First-principles data

formula & symmetry & system & theory & remark & base-10 logarithm of the mass-action constant for pair formation at 100 °C (dilute solution, concentrations per host atom) & base-10 logarithm of the mass-action constant for pair formation at 400 °C (dilute solution, concentrations per host atom) \\
\hline
Mo & Im-3m & Ti-Cl pair (Ti on Mo's site and Cl on Mo's site), 108-site supercell & r2SCAN meta-GGA & not checked against measurements; only an order of magnitude, with no vibrational entropy & 3.3 & 2.1 \\